- a-Al2O3 (7.2 OH/nm²), reaction C3H7Cl2Si* + H* → C3H8 + Cl2Si* at a full inhibitor layer of trichloro(propyl)silane (bound by Si(nPr)Cl3 + H* → SiC3H7Cl2* + HCl; 2.7 per nm²), cell footprint 1.11 nm²: transition-state theory on rev-vdW-DF2//r2SCAN+rVV10 (remark: r2SCAN+rVV10 missed its lab check on layers' densities and losses; a lower path may exist; one patch of a glass that a learned potential made; the saddle may be that of another motion; the slab has a lower form; with estimated vibrations) log10 of the rate constant of the forward reaction in s⁻¹ (250 °C) -8.8